(101)-oriented α-cristobalite SiO₂ with a single-silanol surface concentration of 4.9 × 10¹⁴ cm⁻², C atom (in a molecule with no bond to the surface; bonded to 4 C) of intact adsorbed tBuCOOH, areal coverage of 0.61 per square nanometer by HSE06 ΔSCF on r²SCAN+rVV10 geometries (remark: its lab check passed, but had no case like this) => BE(C 1s) relative to E_vac of the surface prior to adsorption (single-line experimental calibration) 291.33 eV
pristine Mo(110), C atom (in C4H12N2Sn; bonded to 3 H and N; one of 4 alike) of reacted Sn(NMe2)4 (split into C4H12N2Sn (on Mo) and 2 × C2H6N (on Mo)), areal coverage of 0.89 per square nanometer by PBEsol ΔSCF on r²SCAN+rVV10 geometries (remark: its lab check passed, but had no case like this; other products may be lower; the hole is probably overscreened in this small cell; a charge-transfer final state, so the main line may lie higher) => Fermi-referenced C 1s XPS binding energy calibrated to a single measured peak 286.07 eV
bare Ru(0001), C atom (bonded to O and W, and to 3 Ru of the surface; one of 2 alike) of intact adsorbed W(CO)6, coverage 0.99 per nm² by PBEsol ΔSCF on r²SCAN+rVV10 geometries (remark: its lab check passed, but had no case like this; at best metastable, as a reacted form is lower) => Fermi-referenced C 1s XPS binding energy calibrated to a single measured peak 285.28 eV
bare α-Al2O3(0001), C atom (bonded to 3 H and N; one of 6 alike) of intact adsorbed SiH(NMe2)3, coverage 0.73 per nm² by PBEsol ΔSCF on r²SCAN+rVV10 geometries (remark: its lab check passed, but had no case like this) => BE(C 1s) relative to E_vac of the surface prior to adsorption (single-line experimental calibration) 291.43 eV